Task: estimate the optB88-vdW//rev-vdW-DF2 result for the reaction (CH3)3CNH2* → CH3C(CH2)(CH3)NH2* + H* on Mo(110) precovered with 10.7 F per nm² (1.12 nm² cell) (remark: the same calculation in rev-vdW-DF2 missed its lab check on clean surfaces' barriers; the layer has a lower arrangement that the search missed; the layer rearranges into a higher form than its reference, and a lower one may exist; any barrier to entering the layer is left out).
Answer: E<sub>TS</sub> relative to the gas-phase reactant -0.61 eV

Q: What does RPBE//rev-vdW-DF2 give for CH<sub>3</sub>CH<sub>2</sub>OH* → CH<sub>3</sub>CHOH* + H* on Ru(0001) at a MeCp precoverage of 1.9 nm⁻² (periodic surface cell of 1.59 square nanometres) (remark: any barrier to entering the layer is left out)?
A: The E<sub>TS</sub> relative to the gas-phase reactant is 1.18 eV.

Task: estimate the r²SCAN+rVV10//rev-vdW-DF2 result for CH<sub>3</sub>CH(CH<sub>3</sub>)OH* → CH<sub>3</sub>CH(CH<sub>2</sub>)OH* + H* on Rh(111) at a MeCp precoverage of 1.9 nm⁻² (periodic surface cell of 1.57 square nanometres) (remark: the same calculation in rev-vdW-DF2 missed its lab check on clean surfaces' barriers; any barrier to entering the layer is left out; the slab's lower magnetic state isn't used).
Answer: E<sub>TS</sub> relative to the gas-phase reactant -0.19 eV

Q: What does RPBE//rev-vdW-DF2 give for the reaction Pt(CH3)3(Cp)* → Pt(CH3)2(Cp)* + CH3* on Si-terminated PtSi(011) (axes b < a < c) precovered with 2.5 H per nm² (periodic surface cell of 1.58 square nanometres) (remark: any barrier to entering the layer is left out; only an estimate, as no saddle converged)?
A: The E<sub>TS</sub> relative to the gas-phase reactant is 0.82 eV.

Task: estimate the rev-vdW-DF2 result for the reaction SiH3N(CH3)2* → N(CH3)2* + SiH3* on Si-terminated IrSi(011) (axes b < a < c) precovered with 19.1 Ir per nm² (periodic surface cell of 1.57 square nanometres) (remark: this method missed its lab check on clean surfaces' barriers; only an estimate, as no saddle converged; a reactant or product has no intact minimum; further bonds break past the saddle).
Answer: E<sub>TS</sub> relative to the gas-phase reactant -1.53 eV

Task: estimate the RPBE//rev-vdW-DF2 result for the formation of SiHI<sub>2</sub>* and H* from SiH<sub>2</sub>I<sub>2</sub>* on the Ni/Si-terminated NiSi(111) slab with I preadsorbed at an areal density of 5.2 nm⁻² (periodic surface cell of 1.16 square nanometres) (remark: the layer rearranges into a higher form than its reference, and a lower one may exist).
Answer: E<sub>TS</sub> relative to the gas-phase reactant 1.97 eV

Task: estimate the optB88-vdW//rev-vdW-DF2 result for the reaction Si3H8* → SiH3SiH2SiH2* + H* on Ru/Si-terminated CsCl-type RuSi(110) precovered with 2.1 tmm per nm² (0.97 nm² cell, tmm: trimethylenemethane) (remark: the same calculation in rev-vdW-DF2 missed its lab check on clean surfaces' barriers).
Answer: E<sub>TS</sub> relative to the gas-phase reactant -2.11 eV and transition-state destabilisation relative to the clean surface, both energies referenced to the gas (positive = less stable) 0.72 eV

Q: What does RPBE//rev-vdW-DF2 give for the reaction Ru(EtCp)2* → Ru(cyclo[C(CHCH3)CHCHCHCH])(EtCp)* + H* on Al-terminated RuAl(100) precovered with 13.6 H per nm² (periodic surface cell of 1.61 square nanometres) (remark: any barrier to entering the layer is left out)?
A: The E<sub>TS</sub> relative to the gas-phase reactant is 1.35 eV.

Q: What does r²SCAN+rVV10//rev-vdW-DF2 give for the reaction SiH<sub>2</sub>I<sub>2</sub>* → SiHI<sub>2</sub>* + H* on Si-terminated TaSi<sub>2</sub>(10-12) precovered with 7.9 CH<sub>3</sub> per nm² (periodic surface cell of 1.53 square nanometres) (remark: the same calculation in rev-vdW-DF2 missed its lab check on clean surfaces' barriers; the layer has a lower arrangement that the search missed; the surface itself rearranges; the saddle is mainly another motion than the bond's breaking)?
A: The E<sub>TS</sub> relative to the gas-phase reactant is 0.07 eV.

Task: estimate the rev-vdW-DF2 result for H<sub>2</sub>O<sub>2</sub>* → 2 OH* on CO-precovered Ir(111) (7.8 CO/nm²) (periodic surface cell of 1.03 square nanometres) (remark: this method missed its lab check on clean surfaces' barriers; the layer rearranges into a higher form than its reference, and a lower one may exist; any barrier to entering the layer is left out).
Answer: E<sub>TS</sub> relative to the gas-phase reactant -0.31 eV

Task: estimate the optB88-vdW//rev-vdW-DF2 result for Al(CH<sub>3</sub>)<sub>3</sub>* → Al(CH<sub>3</sub>)<sub>2</sub>* + CH<sub>3</sub>* on the (110) face of IrAl, Al/Ir-terminated, with 7.8 Cl nm⁻² preadsorbed (periodic surface cell of 1.02 square nanometres) (remark: the same calculation in rev-vdW-DF2 missed its lab check on clean surfaces' barriers; the layer rearranges into a higher form than its reference, and a lower one may exist; any barrier to entering the layer is left out; only an estimate, as no saddle converged).
Answer: E<sub>TS</sub> relative to the gas-phase reactant -0.66 eV

Q: What does r²SCAN+rVV10//rev-vdW-DF2 give for Si<sub>2</sub>Cl<sub>6</sub>(ad) → 2 SiCl<sub>3</sub>(ad) on Si-terminated NbSi<sub>2</sub>(10-12), precovered with 7.8 Cl per nm² (periodic surface cell of 1.53 square nanometres) (remark: the same calculation in rev-vdW-DF2 missed its lab check on clean surfaces' barriers; the surface itself rearranges; counts from the reactant's rearranged layer; the top may be too high, as its layer is in a higher form than the reactant's; only an estimate, as no saddle converged)?
A: The E<sub>TS</sub> relative to the gas-phase reactant is 4.62 eV.

Q: What does rev-vdW-DF2 give for the reaction SiCl4* → SiCl3* + Cl* on Si-terminated tetragonal MoSi2(112) precovered with 16.9 Si per nm² (1.24 nm² cell) (remark: this method missed its lab check on clean surfaces' barriers; the layer has a lower arrangement that the search missed; the surface itself rearranges; counts from the reactant's rearranged layer; DFT didn't follow the whole path)?
A: The E<sub>TS</sub> relative to the gas-phase reactant is -0.07 eV and the transition-state destabilisation relative to the clean surface, both energies referenced to the gas (positive = less stable) is -0.48 eV.

Task: estimate the r²SCAN+rVV10//rev-vdW-DF2 result for the elementary step RhF<sub>6</sub>* → RhF<sub>5</sub>* + F* on RhAl(110) (Al/Rh termination, Rh precoverage 15.8 nm⁻²) (periodic surface cell of 1.01 square nanometres) (remark: the same calculation in rev-vdW-DF2 missed its lab check on clean surfaces' barriers; the surface itself rearranges).
Answer: E<sub>TS</sub> relative to the gas-phase reactant -4.84 eV

Task: estimate the optB88-vdW//rev-vdW-DF2 result for the C54-TiSi<sub>2</sub>(111) surface step SiH<sub>2</sub>Cl<sub>2</sub>(a) → SiHCl<sub>2</sub>(a) + H(a) (Si-terminated, 10.3 CH<sub>3</sub>/nm² preadsorbed) (periodic surface cell of 1.36 square nanometres) (remark: the same calculation in rev-vdW-DF2 missed its lab check on clean surfaces' barriers; the layer has a lower arrangement that the search missed; the surface itself rearranges; counts from the reactant's rearranged layer; may include a further rebuilding of the surface; the barrier may be too low, as DFT didn't follow the whole path).
Answer: E<sub>TS</sub> relative to the gas-phase reactant 1.40 eV

Q: What does rev-vdW-DF2 give for the reaction Cu(hfac)(cod)* → Cu(CF3C(O)CC(CF3)O)(cod)* + H* on Al-terminated θ-CuAl2(001) precovered with 3.8 C2H5 per nm² (1.83 nm² cell, cod: 1,5-cyclooctadiene, hfac: hexafluoroacetylacetonate) (remark: this method missed its lab check on clean surfaces' barriers; the surface itself rearranges; the layer rearranges into a higher form than its reference, and a lower one may exist)?
A: The E<sub>TS</sub> relative to the gas-phase reactant is 0.07 eV.

Task: estimate the rev-vdW-DF2 result for the formation of AlI<sub>2</sub>* and I* from AlI<sub>3</sub>* on the Al/Ni-terminated NiAl(110) slab with CO preadsorbed at a surface density of 8.5 nm⁻² (periodic surface cell of 0.94 square nanometres) (remark: this method missed its lab check on clean surfaces' barriers; any barrier to entering the layer is left out).
Answer: E<sub>TS</sub> relative to the gas-phase reactant 0.15 eV

Q: What does rev-vdW-DF2 give for the elementary step SiCl<sub>4</sub>* → SiCl<sub>3</sub>* + Cl* on the Si termination of tetragonal WSi<sub>2</sub>(112) at 7.2 nm⁻² N precoverage (periodic surface cell of 1.24 square nanometres) (remark: this method missed its lab check on clean surfaces' barriers; the barrier may be too high, as the path starts above the reactants' lowest state; the saddle has no imaginary mode on a rigid slab; the surface itself rearranges; the layer rearranges into a higher form than its reference, and a lower one may exist)?
A: The E<sub>TS</sub> relative to the gas-phase reactant is 0.82 eV.

Q: What does rev-vdW-DF2 give for the reaction Co(iPr-amd)2* → Co(iPr-amd)* + iPr-amd* on Si-terminated CoSi2(111) precovered with 4.0 I per nm² (1.49 nm² cell, iPr-amd: N,N'-diisopropylacetamidinate) (remark: this method missed its lab check on clean surfaces' barriers; a lower path may have been missed; any barrier to entering the layer is left out)?
A: The E<sub>TS</sub> relative to the gas-phase reactant is 0.03 eV.

Q: What does RPBE//rev-vdW-DF2 give for Si<sub>2</sub>H<sub>6</sub>* dissociation into SiH<sub>3</sub>SiH<sub>2</sub>* and H* on Si-terminated Mo<sub>3</sub>Si(110) with 7.4 preadsorbed Br atoms per nm² (periodic surface cell of 1.35 square nanometres) (remark: the layer rearranges into a higher form than its reference, and a lower one may exist)?
A: The E<sub>TS</sub> relative to the gas-phase reactant is 1.91 eV.

Q: What does r²SCAN+rVV10//rev-vdW-DF2 give for the reaction Ni(CH2CHCH2)(Cp)* → Ni(CH2CHCH2)* + (Cp)* on Ni-terminated δ-Ni2Si(100) (axes b < a < c) precovered with 22.9 Ni per nm² (periodic surface cell of 1.05 square nanometres) (remark: the same calculation in rev-vdW-DF2 missed its lab check on clean surfaces' barriers; may include the slab's own magnetism; the program warned about an electronic state)?
A: The E<sub>TS</sub> relative to the gas-phase reactant is -3.92 eV.

Q: What does optB88-vdW//rev-vdW-DF2 give for the reaction SiCl4* → SiCl3* + Cl* on Si-terminated NiSi2(111) precovered with 5.2 CH2CHCH2 per nm² (1.15 nm² cell) (remark: the same calculation in rev-vdW-DF2 missed its lab check on clean surfaces' barriers; the layer has a lower arrangement that the search missed; the surface itself rearranges; the search may have missed a lower arrangement of the layer; the barrier may be too low, as DFT didn't follow the whole path)?
A: The E<sub>TS</sub> relative to the gas-phase reactant is 1.58 eV.

Q: What does r²SCAN+rVV10//rev-vdW-DF2 give for the formation of Co(CH<sub>2</sub>CHCH)(CO)<sub>3</sub>* and H* from Co(CH<sub>2</sub>CHCH<sub>2</sub>)(CO)<sub>3</sub>* on the Co/Si-terminated CoSi(100) slab with N(CH<sub>3</sub>)<sub>2</sub> preadsorbed at a surface density of 2.6 nm⁻² (periodic surface cell of 1.56 square nanometres) (remark: the same calculation in rev-vdW-DF2 missed its lab check on clean surfaces' barriers; the slab's lower magnetic state isn't used)?
A: The E<sub>TS</sub> relative to the gas-phase reactant is -1.61 eV and the transition-state destabilisation relative to the clean surface, both energies referenced to the gas (positive = less stable) is 0.15 eV.

Task: estimate the rev-vdW-DF2 result for the reaction Al(EtCp)(CH3)2* → Al(CH3)2* + (EtCp)* on Al-terminated Ni2Al3(10-11) (remark: this method missed its lab check).
Answer: E<sub>TS</sub> relative to the gas-phase reactant -1.86 eV